At the AM05 level, SnPt₂Mn [Fm3̄m, No. 225] (remark: doubtful: it includes the strain energy of another functional's geometry) shows a formation energy from the elements of -0.3 eV/atom.

At the DFT (LDA) level, CoRu₂Nb [Pmm2, No. 25] (remark: doubtful: it includes the strain energy of another functional's geometry) shows a formation energy from the elements of -0.2 eV/atom.

At the DFT-r2SCAN level, ordered HfSi₀.₅Ge₀.₅O₄ [Cmmm, No. 65] shows a formation energy from the elements of -3.0 eV/atom.

At the SevenNet-0 (machine-learned potential) level, HgCu₂GeSeTe₃ [Cm, No. 8] shows a formation energy from the elements of -0.2 eV/atom.

According to vdW-DF-C09, alpha-phosphorus(V) nitride [C2/c, No. 15] (remark: doubtful: it includes the strain energy of another functional's geometry) has a formation energy from the elements of -0.4 eV/atom. Measurements on P3N5 (phase not stated) find a formation enthalpy of -71.4 kcal/mol (298 K).

At the DFT-HSE06 level, SnCu₂S₂Te [Imm2, No. 44] (remark: doubtful: it includes the strain energy of another functional's geometry) shows a formation energy from the elements of -0.3 eV/atom.

At the MACE-MPA-0 (machine-learned potential) level, Lu2O3 [Cmcm] shows a formation energy from the elements of -3.7 eV/atom. Experiment gives Lu2O3 (cubic, Ia-3) a formation enthalpy of -1878.2 kJ/mol, or -3.8932 eV/atom (298 K).

At the revTPSS level, MgPtGa [P-6m2] (remark: doubtful: the cell isn't fully relaxed) shows a formation energy from the elements of -0.6 eV/atom.

According to DFT-PBEsol, InGa4AsPSb3 [P1] (remark: doubtful: it relaxed to a cell whose proportions differ from the given one's by over 8%) has a formation energy from the elements of -0.1 eV/atom.

According to vdW-DF3-opt1, AlKSe₂ [I4̄2d, No. 122] has a formation energy from the elements of -1.1 eV/atom.

According to DFT-PBEsol, CuIrO₄ [I4₁md, No. 109] has a formation energy from the elements of -0.7 eV/atom.

According to DFT-HSE06, Ti₂SiCrC₄ [P3m1, No. 156] has a formation energy from the elements of 0.0 eV/atom.